1. Na2MgO2 [P-3m1, #164]: PBE density 2.24 g/cm³, energy above competing phases 204 meV/atom, cohesive energy 3.57 eV/atom, states at Fermi level 0.03 per eV per atom
2. Cs2C7N10 [P1, #1]: r2SCAN density 2.43 g/cm³, energy above competing phases 45 meV/atom, cohesive energy 5.51 eV/atom
3. MnF3 [I4/mcm, #140]: r2SCAN+U density 3.33 g/cm³, energy above competing phases 22 meV/atom, states at Fermi level 0.14 per eV per atom; vs observed: MnF3 (triclinic, distorted rhombohedral, P-1): density = 3.66 g/cm³ (powder, X-ray diffraction)
4. Ag2HgGeTe4 [I-4]: r2SCAN+rVV10 density 6.55 g/cm³, cohesive energy 2.73 eV/atom
5. EuNi12B6 [R-3m]: PBE density 7.82 g/cm³, cohesive energy 5.45 eV/atom, states at Fermi level 0.62 per eV per atom; vs observed: density = 7.84 g/cm³ (SrNi12B6 type, calculated from unit cell, X-ray diffraction)
6. SrRh6As4 [I4/mmm, #139]: r2SCAN density 8.73 g/cm³, energy above competing phases -4 meV/atom, cohesive energy 4.87 eV/atom, states at Fermi level 0.31 per eV per atom
7. TiTe2 [P63/mmc, #194], non-spin-polarized: r2SCAN+rVV10 density 6.12 g/cm³, cohesive energy 4.04 eV/atom, states at Fermi level 0.403 per eV per atom; vs observed: TiTe2 (P-3m1): density = 6.28 g/cm³, cohesive energy = 3.84 eV per atom (heats of formation)
8. KPt2AlO6 [C2/m, #12]: r2SCAN+rVV10 density 6.27 g/cm³, energy above competing phases 12 meV/atom, cohesive energy 4.96 eV/atom
9. Cr3FeB2 [F222, #22]: r2SCAN density 7.02 g/cm³, energy above competing phases 88 meV/atom, cohesive energy 4.78 eV/atom, states at Fermi level 0.67 per eV per atom
10. PdAu2Bi3 [P63mc]: r2SCAN density 12.65 g/cm³, energy above competing phases 60 meV/atom, cohesive energy 3.02 eV/atom, states at Fermi level 0.41 per eV per atom
11. PbTaO4 [C2]: r2SCAN+rVV10 density 9.09 g/cm³, energy above competing phases 136 meV/atom, cohesive energy 6.04 eV/atom
12. CuBe2 [Fd-3m, #227]: r2SCAN density 5.11 g/cm³, energy above competing phases -32 meV/atom, cohesive energy 3.98 eV/atom, states at Fermi level 0.14 per eV per atom